We ran HSE06 hybrid DFT on As1 Ge1 P1 Zn1 (Pmc2_1, orthorhombic) and found that its energy of formation is -0.2 eV/atom. We ran r2SCAN meta-GGA on USi3 (Pm-3m) and found that its energy of formation is -0.3 eV/atom. In experiments on it, the formation enthalpy is -31.6 kcal/mol (298 K). We ran HSE06+D3 on Cu1 I2 Po1 Sb1 (P3m1, trigonal) and found that its energy of formation is -0.2 eV/atom. We ran r2SCAN meta-GGA on Rh1 Ru1 Ti2 (Fm-3m, cubic) and found that its energy of formation is -0.8 eV/atom. We ran DFT (PBE) on La2ZnSb4 (P-4m2) and found that its energy of formation is -0.8 eV/atom. When Ag1 Ca1 F3 (R3c, rhombohedral) is calculated with r2SCAN+rVV10, the energy of formation is -2.9 eV/atom. We ran HSE06 hybrid DFT on Sr2LaP2H (P-3m1) and found that its energy of formation is -1.2 eV/atom. We ran r2SCAN+rVV10 on rhombohedral zinc thioindate (R3m, rhombohedral) and found that its energy of formation is -0.8 eV/atom. We ran r2SCAN+rVV10 on As1 Ga3 Sb2 (Cmc2_1, orthorhombic) and found that its energy of formation is -0.3 eV/atom. When Pd1 S3 Si1 (Pmma, orthorhombic) is calculated with HSE06+D3, the energy of formation is -0.6 eV/atom. We ran DFT (PBEsol) on ScTa2AlC2 (P63/mmc) and found that its energy of formation is -0.7 eV/atom. When Tc5ZnGa3Si6 (P-1) is calculated with r2SCAN meta-GGA, the energy of formation is -0.5 eV/atom.